DFT results

We ran r²SCAN on the (001) surface of Sc₆Ru₅Ge (scandium ruthenium germanide) in Immm (13.5-Å-thick slab) and found that its vacuum work function is 4.05 eV. When the (110) surface of La2AgP2O in C2/m (8.0 Å film) is calculated with HISS+SOC, the valence band maximum below the vacuum level is 3.57 eV. We ran HSE06 on a film with its surfaces parallel to the (101̄0) planes of Fe-Al compound Fe₃Al (~9 Å slab cut parallel to {10-10} of the hexagonal parent structure, with Ru occupying the outermost Fe sites) (remark: doubtful) and found that its vacuum work function is 4.50 eV. We ran HSE06 on zinc on the chromium site (Zn_{Cr}) (site 1 of 2) in ScVCr₂O₆ (scandium vanadium chromium oxide) in R3 (1 in every 8 substituted) (remark: doubtful) and found that its calculated largest energy gap near the Fermi level is 1.254 eV. We ran LDA on a neutral H interstitial in ZnBi2MnO6 in R3 (30-atom cell, from the pure elements) (remark: doubtful: it includes the strain energy of another functional's geometry) and found that its E_f is -0.09 eV. We ran optB88-vdW on a neutral iridium monovacancy (V_{Ir}) in Ir₂Zn₂B (iridium zinc boride) in P4/mbm (40-atom supercell, elemental reference states) (remark: doubtful: it includes the strain energy of another functional's geometry) and found that its E_f is 1.10 eV. We ran PBEsol on a neutral C interstitial in SrIr2GaSn in P4/nmm (30-atom cell) and found that its density of states within about 0.4 eV of the Fermi energy is 0.464 states/eV per atom. We ran r²SCAN+SOC on MoCu in P4/mmm and found that its cell volume per atom is 13.6 Å³ per atom. We ran r²SCAN+D3(BJ)-ATM on a neutral iridium monovacancy (V_{Ir}) in Ir-Rh compound IrRh in R3̄m (cell size N_atoms = 32) and found that its density of states within about 0.4 eV of the Fermi energy is 1.094 states/eV per atom. We ran r²SCAN on antimony on the germanium site (Sb_{Ge}) (site 2 of 2) in Y₈Ge₅S in I4̄ (1 in every 10 substituted) and found that its unit cell dimension a is 8.755 Å, its lattice parameter c is 8.967 Å, its doped-site bond distance d_avg, averaged over the 8 nearest neighbours is 3.138 Å and its ΔV_atom/V_atom is 1.629 %. When the (100) surface of Hf4RuRh3 in I4/mmm (11.3 Å film) is calculated with HISS, the vacuum work function is 4.38 eV. When WN (tungsten nitride) in P6₃mc is calculated with PBEsol, the density of states within about 0.4 eV of the Fermi energy is 0.395 states/eV per atom. We ran r²SCAN+rVV10 on indium on the lead site (In_{Pb}) (site 1 of 2) in Pb₃SnO₆ (lead tin oxide) in R3̄ (16.7% In substitution) and found that its net spin magnetisation per cell is 1 μ_B and its largest atomic spin magnetic moment is 0.119 μ_B. When Zr2Sn in I4/mmm is calculated with r²SCAN, the unit cell dimension a is 3.728 Å, the lattice parameter c is 9.719 Å, the calculated density is 7.406 g/cm³, the nearest-neighbor distance averaged over all atoms is 3.073 Å and the shortest interatomic contact is 3.073 Å. We ran evGW0@r²SCAN on Sb substituting for Ca in CaMnF6 in Fm-3m (1 in 4) and found that its calculated largest energy gap near the Fermi level is 7.059 eV and its calculated E_gap (HOMO-LUMO) is 7.059 eV. We ran HSE06 on Cr2Fe in Fmmm (remark: doubtful: it includes the strain energy of another functional's geometry) and found that its enthalpy of formation is 0.82 eV atom⁻¹. When ZrNbAlC (zirconium niobium aluminum carbide) in P3̄m1 is calculated with PBEsol, the density of states within about 0.4 eV of the Fermi energy is 0.388 states/eV per atom. We ran HSE06 on the (0001) surface of Mn-Co compound Mn₃Co in P6₃/mmc (7.8-Å-thick slab) (remark: doubtful: it includes the strain energy of another functional's geometry) and found that its specific surface energy is 2.92 J/m². We ran HSE06 on bismuth on the sulfur site (Bi_{S}) (next to 3 Pt) in a sheet of Pt₃VS₂Se₆ (1 in every 6 substituted) (remark: doubtful: it includes the strain energy of another functional's geometry) and found that its energy of substitution is 1.04 eV. We ran HISS on a (101̄0)-oriented AcOH surface in R3̄m (7.2-Å-thick slab) and found that its valence band maximum below the vacuum level is 5.37 eV. When BiSc₃Se₄S₂ in P2₁/m is calculated with PBEsol, the enthalpy of formation is -1.40 eV atom⁻¹. When La substituting for V in VRh3 in Pm-3m (1 in 8) is calculated with r²SCAN+SOC (remark: doubtful: it includes the strain energy of another functional's geometry), the energy of substitution is 0.81 eV. We ran HSE06 on the (101̄0) surface of Sc-Pt-Ag compound Sc₃Pt₂Ag₃ in P6̄2m (12.5-Å-thick slab) and found that its calculated E_g is 0.00 eV. When the neutral hydrogen interstitial (Hᵢ) in Mg-In-Sn compound Mg₉InSn₂ in P4/mmm (24-atom supercell, elemental reference states) is calculated with HSE06 (remark: doubtful: it includes the strain energy of another functional's geometry), the E_f is 0.19 eV.